First-principles data

formula & space group & case & functional & remark & result \\
\hline
aqueous complex formation ([Pt(H2O)4]^2+ + C2H4NO2^- = [Pt(C2H4NO2)(H2O)2]^+ + 2 H2O) & - & ligand, in any protonation state: glycinate & ωB97M-V/SMD//B3LYP-D4 with 12 explicit outer waters plus a DLPNO-CCSD(T) correction found without them & the same calculation in ωB97M-V/SMD missed its lab check; the method's mean absolute error on like measurements is 2.3 log units & log10 K_assoc at T = 25 °C 20.4 \\
ZnEt2 adsorbed on bare CoSi2(111), ending in a Si-Co-Si trilayer & - & coverage 0.91 per nm², reacted: split into ZnC2H5 (on Co and Si) and C2H5 (on Si), 1 Zn-C bond opened & r2SCAN+rVV10 & - & non-local dispersion part of the adsorption energy -0.51 eV \\
the gas-phase reaction MoO2Br2 + SiH(OSiH3)3 → MoH(O)(OSi(OSiH3)3)Br2 & - & second reactant: a molecular model of a hydride; surface modeled: silica & r2SCAN-D4//ωB97X-D3(BJ) & not checked against measurements & Δ‡H at 298 K (singlet PES, referenced to separated reactants) 56.5 kJ mol⁻¹ \\
Pca2_1 HfO2 with 12.5 cat.% Al filling consecutive cation layers one by one along the a axis and compensating V_O on 3.12% of O sites & - & zero stress, Hf28Al4O62 supercell, single domain, axis 1 ∥ long axis, axis 3 ∥ P (fluorite reference) & DFT (PBEsol) & not checked against measurements; uncertain, as one strain is very soft & piezoelectric tensor component d33 -4.9 pm/V; piezoelectric tensor component d31 -6.7 pm/V; piezoelectric tensor component d32 -1.2 pm/V; piezoelectric tensor component d15 -6.5 pm/V; piezoelectric tensor component d24 8.3 pm/V \\
isolated neutral P–La atom pair & - & ΔE = E_pair − ΣE_atom, lowest electronic state identified & scalar-relativistic ωB97M-V & not checked against measurements & two-body interaction energy at 2 Å separation -2.401 eV; two-body interaction energy at 2.2 Å separation -3.764 eV \\
amorphous In-Ga-Zn oxide (In:Ga:Zn = 2:1:1) & - & Zn atom (bonded to 5 O at 1.93 to 2.21 Å), defect-free, quenched sample 5 & r2SCAN meta-GGA & such values missed their lab check; a learned potential made the glass & zinc-67 quadrupolar coupling C_Q -25.9 MHz; asymmetry ηQ of the quadrupole coupling tensor 0.68 \\
ordered Hf0.5Zr0.5O2 & No. 7 & C_O, polar orthorhombic phase, Hf and Zr in alternate (001) planes, charge -2, on the O site with 2 Hf at 2.12 to 2.24 Å and 2 Zr at 2.15 to 2.26 Å, atom: Zr with 1 C at 2.10 Å and 6 O at 2.11 to 2.32 Å, 2.1 Å from the defect & r2SCAN meta-GGA & - & ground-state Bader charge of Zr 2.46 e; shift in the QTAIM atomic charge of Zr from its value in the defect-free crystal -0.21 e \\
PCl3 adsorbed on H-terminated Si(100)-(2×1) with one H per dimer atom & - & coverage 0.85 per nm², reacted: split into PCl2 (on Si) and Cl (on Si), 1 P-Cl bond opened & HSE06-D3//r2SCAN+rVV10 & not checked against measurements; other products may be lower & reactive adsorption energy from the gas (negative if exothermic) -1.23 eV \\